## Ba2La2NiTe2O12 (R-3), neutral Ni interstitial, 38-atom cell, from the pure elements
DFT (r2SCAN) results
E_form: 3.62 eV

## CrAl (Fd-3m), neutral point defect Cr_Al, supercell of 32 atoms, under chromium-rich conditions
optB88-vdW results
remark: doubtful: it includes the strain energy of another functional's geometry
E_form: 0.10 eV

## CaFeOSe (Pnma), neutral point defect V_Ca, 32 atoms per supercell, pure elements as reference
r²SCAN+rVV10 results
remark: doubtful: it includes the strain energy of another functional's geometry
E_form: 4.60 eV

## Pd5HgAs (P4/mmm), neutral point defect Hg_Pd (11-fold site), 28 atoms per supercell, pure elements as reference
DFT (r2SCAN) results
E_form: 0.82 eV

## ordered GaP0.625As0.375 (R3m), neutral point defect V_P (site 4 of 5), 48 atoms per supercell, pure elements as reference
r²SCAN+D3(BJ) results
E_form: 3.99 eV

## SrPd4Si2 (P42/mnm), neutral point defect Pd_i, 28 atoms per supercell, pure elements as reference
r²SCAN+rVV10 results
remark: doubtful: it includes the strain energy of another functional's geometry
E_form: 2.35 eV

## W2TiSi2C5 (R3m), neutral point defect Ti_W (site 2 of 2), 40 atoms per supercell, pure elements as reference
DFT (PBEsol) results
E_form: -1.48 eV

## Au4CuInSn6 (P1), neutral point defect V_Sn (next to 3 Au and 1 Cu), 24 atoms per supercell, pure elements as reference
SevenNet-l3i5 (machine-learned potential) results
E_form: 0.32 eV

## CuIn (P63/mmc), neutral point defect Cu_In, supercell of 24 atoms, under copper-rich conditions
hybrid DFT (HSE06) results
remark: doubtful: it includes the strain energy of another functional's geometry
E_form: 0.29 eV

## Mg3Zn8Al (Cm), neutral point defect Al_Mg (next to 1 Al, 3 Mg and 12 Zn), 36 atoms per supercell, pure elements as reference
hybrid DFT (HSE06) results
remark: doubtful: it includes the strain energy of another functional's geometry
E_form: 0.66 eV

## Mg3IrZn8 (Cm), neutral Zn vacancy (site 2 of 4), 36-atom cell, from the pure elements
DFT (PBEsol) results
E_form: 0.76 eV

## Ti3Fe2Al (P4/mmm), neutral Fe-on-Ti antisite (13-fold site), 24-atom cell, from the pure elements
LAK results
remark: doubtful: it includes the strain energy of another functional's geometry
E_form: -0.42 eV

## ordered Sn0.2Ge0.6Si0.2 (P1), neutral point defect Sn_Ge (next to 1 Si and 3 Sn), 30 atoms per supercell, pure elements as reference
hybrid DFT (HSE06) results
remark: doubtful: it includes the strain energy of another functional's geometry
E_form: 0.61 eV

## Zr2VCo3 (R-3m), neutral antisite vanadium on the zirconium sublattice, 24 atoms per supercell, pure elements as reference
PET-OMat-S (machine-learned potential) results
E_form: 0.80 eV

## MgHg4SeTe4 (Imm2), neutral point defect V_Te (site 3 of 4), 30 atoms per supercell, pure elements as reference
hybrid DFT (HSE06) results
remark: doubtful: it includes the strain energy of another functional's geometry
E_form: 2.00 eV

## Sc2ZrPd3 (P4/mmm), neutral point defect V_Pd (8-fold site), 24 atoms per supercell, pure elements as reference
DFT (r2SCAN) results
E_form: 2.42 eV